{"formula": "monoclinic MgZnW2O8", "sg": "P2, monoclinic", "case": "F-on-O substitution (site 3 of 4), 1/16 substitution", "xc": "PBE", "net spin magnetization integrated over the cell [μB]": 1, "largest on-site spin moment [μB]": 0.649}
{"formula": "cubic Li2CdPd", "sg": "Fm-3m, cubic", "case": "Ga-on-Pd substitution, 1/8 substitution", "xc": "r²SCAN", "density of states within about 0.4 eV of the Fermi energy [states/eV per atom]": 0.296}
{"formula": "wurtzite magnesium oxide", "case": "(10-10) face, 14.3 Å thin film", "xc": "rigid-ion Morse (force field)", "specific surface energy [J/m²]": 1.2, "observed": "MgO (Fm-3m): mean surface energy = 1 J/m² (298 K, in vacuum)"}
{"formula": "tetragonal SrAgNiAs2", "sg": "I-4m2, tetragonal", "case": "neutral As vacancy defect, +2% biaxial (001) strain, 25-atom supercell, elemental reference states", "xc": "PET-OMat-S (machine-learned potential)", "E_f [eV]": 0.3}
{"formula": "InAl3AsBi3", "sg": "Cm", "case": "(010) surface, 4.4 Å film", "xc": "r2SCAN+rVV10", "calculated E_gap [eV]": 1.5}
{"formula": "rhombohedral ordered Sc0.5Al0.5N", "sg": "R-3m, rhombohedral", "case": "(10-10) face, 3.5 Å thin film", "xc": "PBEsol", "calculated E_gap [eV]": 1.7}
{"formula": "monoclinic Nb2W2S3Se4Te", "sg": "Cm, monoclinic", "xc": "r2SCAN+D3(BJ)", "mean interatomic distance between tungsten and its 6 nearest neighbouring atoms [angstrom]": 2.531, "mean interatomic distance between niobium and its 6 nearest neighbouring atoms [angstrom]": 2.549}
{"formula": "rhombohedral ordered Sn0.5Ge0.5", "sg": "R-3m, rhombohedral", "case": "Ta-on-Sn substitution, 1/14 substitution", "xc": "PBEsol", "remark": "doubtful", "density of states within about 0.4 eV of the Fermi energy [states/eV per atom]": 0.237}